{"formula": "Cu2InSSe2", "sg": "Cc", "case": "S_Se[0] defect (next to 2 Cu and 2 In), 36-atom cell, from the pure elements", "xc": "DFT-LDA", "remark": "doubtful: it includes the strain energy of another functional's geometry", "E_f [eV]": -0.26}
{"formula": "Al2RuSc3", "sg": "P4/mmm", "case": "Sc_Ru[0] defect, 24-atom cell, from the pure elements", "xc": "DFT-LDA", "remark": "doubtful: it includes the strain energy of another functional's geometry", "E_f [eV]": 1.88}
{"formula": "PbSSe2Sn2", "sg": "I4/mmm", "case": "Va_S[0] defect, 30-atom cell, from the pure elements", "xc": "PET-OMat-S (machine-learned potential)", "E_f [eV]": 2.14}
{"formula": "Al4Ga3InP8", "sg": "R3m", "case": "Va_P[0] defect (site 8 of 8), 48-atom cell, from the pure elements", "xc": "DFT-LDA", "remark": "doubtful: it includes the strain energy of another functional's geometry", "E_f [eV]": 2.43}
{"formula": "As2BGa", "sg": "I-42d", "case": "Ga_i[0] defect, 64-atom cell, from the pure elements", "xc": "r2SCAN meta-GGA", "remark": "doubtful", "E_f [eV]": 4.98}
{"formula": "Y6ScAlN8", "sg": "P2/m", "case": "neutral Sc interstitial, 32-atom cell, from the pure elements", "xc": "PET-MAD-S 1.6 (machine-learned potential)", "E_f [eV]": 0.04}
{"formula": "InMg2PtSr", "sg": "I4mm", "case": "Va_Sr[0] defect, 25-atom cell, from the pure elements", "xc": "DFT (PBEsol)", "E_f [eV]": 2.21}
{"formula": "PdAuO2", "sg": "P63/mmc", "case": "neutral Pd vacancy, 32-atom cell, from the pure elements", "xc": "r2SCAN meta-GGA", "E_f [eV]": 0.57}
{"formula": "Co2Cu2Al3", "sg": "Cm", "case": "neutral Al-on-Co antisite (13-fold site), 35-atom cell, from the pure elements", "xc": "r2SCAN meta-GGA", "E_f [eV]": 0.79}
{"formula": "SZr2", "sg": "P63/mmc", "case": "Kr_i[0] defect, 24-atom cell, S-rich", "xc": "mBEEF", "remark": "doubtful: it includes the strain energy of another functional's geometry", "E_f [eV]": 8.08}
{"formula": "A15 Nb3Sb", "case": "Sb_Nb[0] defect, 32-atom cell, Sb-rich", "xc": "optB88-vdW", "remark": "doubtful: it includes the strain energy of another functional's geometry", "E_f [eV]": 2.40}
{"formula": "PtSe2TaTe2", "sg": "P-3m1", "case": "Va_Se[0] defect, 24-atom cell, from the pure elements", "xc": "MACE-MPA-0 (machine-learned potential)", "remark": "doubtful: it includes the strain energy of another functional's geometry", "E_f [eV]": 1.54}